We ran r2SCAN meta-GGA on a Mn(Fe) center in FeSO4F (#15) (substituted fraction x = 1/4) (remark: not the ground state) and found that its net spin magnetic moment per cell is 19 Bohr magnetons and its maximum local spin moment is 4.142 Bohr magnetons.
When a V(Cr)⁰ center in CrTe2I (#12) (supercell size: 24 atoms) is calculated with TASK (remark: doubtful), the net spin magnetic moment per cell is 12 Bohr magnetons and the maximum local spin moment is 3.317 Bohr magnetons.
When a V(Ni)⁰ center (next to 4 Fe, 4 Ni and 4 Pt) in Fe3Pt2Ni3 intermetallic (#47) (supercell size: 32 atoms) is calculated with DFT (PBEsol) (remark: doubtful), the net spin magnetic moment per cell is 44.01 Bohr magnetons.
When a W(Ce) center in ceria (CeO2) (substituted fraction x = 1/16) is calculated with mTASK, the net spin magnetic moment per cell is 2.003 Bohr magnetons and the maximum local spin moment is 1.150 Bohr magnetons.
We ran DFT (PBEsol) on a Mg(Si) center (site 2 of 2) in coesite (SiO2) (substituted fraction x = 1/8) and found that its net spin magnetic moment per cell is 2 Bohr magnetons and its maximum local spin moment is 0.360 Bohr magnetons.
When a neutral Al-on-Sb antisite (site 1 of 3) in InAl5As3Sb3 (P3m1) (36-atom cell) is calculated with DFT (PBEsol) (remark: doubtful: the moment doesn't fit the electron count, so bands are partly filled on this k-mesh), the net spin magnetic moment per cell is 0.667 Bohr magnetons and the maximum local spin moment is 0.049 Bohr magnetons.
When a Sn(In) center (4-fold site) in tetragonal InTe (substituted fraction x = 1/16) is calculated with r2SCAN+rVV10 (remark: doubtful: the moment doesn't fit the electron count, so bands are partly filled on this k-mesh), the net spin magnetic moment per cell is 0.893 Bohr magnetons and the maximum local spin moment is 0.100 Bohr magnetons.
When a Cr(Mn) center in MnPdO4 (manganese palladium oxide) (#2) (substituted fraction x = 1/6) is calculated with DFT (PBEsol), the net spin magnetic moment per cell is 1.08 Bohr magnetons and the maximum local spin moment is 2.263 Bohr magnetons.
When a V(O)⁰ center (site 3 of 8) in ordered Hf0.5Ti0.5SiO4 (#8) (supercell size: 36 atoms) is calculated with WC, the net spin magnetic moment per cell is 2 Bohr magnetons.
We ran SCAN on a Cr(Zn) center in wurtzite ZnS (25% Cr-doped) and found that its net spin magnetic moment per cell is 4 Bohr magnetons and its maximum local spin moment is 3.727 Bohr magnetons.
We ran vdW-DF on a Fe(Mn) center in SrCaMnSe3 (strontium calcium manganese selenide) (#63) (substituted fraction x = 1/6) (remark: not the ground state) and found that its net spin magnetic moment per cell is 29 Bohr magnetons and its maximum local spin moment is 4.251 Bohr magnetons.
When a neutral N interstitial in BaCeN2 (P63/mmc) (32-atom cell) is calculated with r2SCAN meta-GGA, the net spin magnetic moment per cell is 1 Bohr magnetons and the maximum local spin moment is 0.193 Bohr magnetons.
When Ru substituting for Ga in rock-salt GaN (Fm-3m) (1 in 16) is calculated with r2SCAN meta-GGA, the net spin magnetic moment per cell is 1.014 Bohr magnetons and the maximum local spin moment is 0.664 Bohr magnetons.
When a Ti(As) center in BaZrAs2O8 (#147) (substituted fraction x = 1/6) is calculated with TASK, the net spin magnetic moment per cell is 1 Bohr magnetons and the maximum local spin moment is 0.492 Bohr magnetons.
We ran DFT (PBEsol) on a Ni(B) center in dolomite-type MnB2SnO6 (substituted fraction x = 1/8) and found that its net spin magnetic moment per cell is 21 Bohr magnetons and its maximum local spin moment is 4.304 Bohr magnetons.
We ran r2SCAN+rVV10 on Hf substituting for Bi in ScBiSb2Te6 (R3m) (1 in 4) and found that its net spin magnetic moment per cell is 0.990 Bohr magnetons and its maximum local spin moment is 0.317 Bohr magnetons.